Calculated properties

Calculations on an orthorhombic BiCuPdS3(001) slab [P2_12_12_1, no. 19] (outermost layer Cu, subsurface 2 S) with r²SCAN yield a mean in-plane tensile surface stress of 0.4 N/m. Calculations on an orthorhombic Mn3Al2B2(001) slab [Cmmm, no. 65] (outermost layer half a layer of Mn, subsurface Al2B2) with r²SCAN yield a mean in-plane tensile surface stress of 1.0 N/m. Calculations on a triclinic K2SnSe3(010) slab [P-1, no. 2] (outermost layer K, subsurface Se) with r2SCAN+rVV10 yield a mean in-plane tensile surface stress of 0.1 N/m. Calculations on the (100) surface of Ca3Ga2P4 [C2/c] (ending in half a plane of Ca over P) with r²SCAN yield a mean in-plane tensile surface stress of 0.6 N/m. With r²SCAN, we obtain for the (100) surface of SrPtCuGa2 [P4/nmm] (ending in SrPtCuGa2 over SrPtCuGa2) a mean in-plane tensile surface stress of 0.9 N/m. Calculations on the (100) surface of CuScSnSeS2 [Cmcm] (ending in CuScSnSeS2 over CuScSnSeS2) with r²SCAN yield a mean in-plane tensile surface stress of 0.4 N/m. Calculations on an orthorhombic SrAg2SiSe4(011) slab [I222, no. 23] (outermost layer half a layer of Sr, subsurface Se) with r2SCAN+rVV10 yield a mean in-plane tensile surface stress of 0.3 N/m. With r²SCAN, we obtain for an orthorhombic TiNiIrPt(001) slab [Pmmm, no. 47] (outermost layer half a layer of NiPt, subsurface TiIr) a mean in-plane tensile surface stress of 1.6 N/m. Calculations on a hexagonal MnCu4In(10-10) slab [P6_3mc, no. 186] (outermost layer MnCuIn, subsurface 2 Cu) with r²SCAN yield a mean in-plane tensile surface stress of 1.6 N/m. With r²SCAN, we obtain for the (110) surface of SrYBS4 [P21/m] (ending in B over half a plane of S and 2 S) a mean in-plane tensile surface stress of 0.8 N/m. Calculations on a cubic V6GaSi(110) slab [Pm-3, no. 200] (outermost layer half a layer of V, subsurface 2 V and GaSi) with r²SCAN yield a mean in-plane tensile surface stress of -0.3 N/m. With r²SCAN, we obtain for the (20-1) surface of La3Nb8O24 [C2/m] (ending in half a plane of La2O2 over 2 O) a mean in-plane tensile surface stress of -1.6 N/m. With r²SCAN, we obtain for a monoclinic PbTiO3(100) slab [P2/c, no. 13] (outermost layer half a layer of Pb, subsurface O) a mean in-plane tensile surface stress of 0.0 N/m. With r²SCAN, we obtain for an orthorhombic YbPdIn2(001) slab [Cmcm, no. 63] (outermost layer In, subsurface YbPd) a mean in-plane tensile surface stress of 1.2 N/m. With r²SCAN, we obtain for a monoclinic BaGaN(20-1) slab [C2/m, no. 12] (outermost layer Ba, subsurface Ga) a mean in-plane tensile surface stress of 0.1 N/m. Calculations on an orthorhombic Y2Co3Si5(010) slab [Ibam, no. 72] (outermost layer Si, subsurface YCo) with r²SCAN yield a mean in-plane tensile surface stress of 1.1 N/m. Calculations on an orthorhombic TmNiGe(100) slab [Pnma, no. 62] (outermost layer Tm, subsurface NiGe) with r²SCAN yield a mean in-plane tensile surface stress of 1.3 N/m. Calculations on the (111) surface of Rh3P2 [P-4m2] (ending in P over Rh) with r²SCAN yield a mean in-plane tensile surface stress of 1.6 N/m. Calculations on a tetragonal Gd2Au2Sn(110) slab [P4/mbm, no. 127] (outermost layer half a layer of Sn, subsurface Gd) with r²SCAN yield a mean in-plane tensile surface stress of 0.3 N/m. Calculations on an orthorhombic TaWB(001) slab [Cmcm, no. 63] (outermost layer TaWB, subsurface TaWB) with r²SCAN yield a mean in-plane tensile surface stress of 2.3 N/m. With r²SCAN, we obtain for an orthorhombic Ca5Ga2N4(001) slab [Cmce, no. 64] (outermost layer Ga, subsurface Ca) a mean in-plane tensile surface stress of 1.7 N/m. Calculations on a cubic Laves phase ScCo2(100) slab (outermost layer half a layer of Sc, subsurface 2 Co) with r²SCAN yield a mean in-plane tensile surface stress of 1.5 N/m. With r²SCAN, we obtain for the (100) surface of UAl2 [Fd-3m] (ending in half a plane of Al over U) a mean in-plane tensile surface stress of 1.5 N/m. Calculations on an orthorhombic AuSn(100) slab [Pnma, no. 62] (outermost layer Au, subsurface Sn) with r²SCAN yield a mean in-plane tensile surface stress of 0.7 N/m.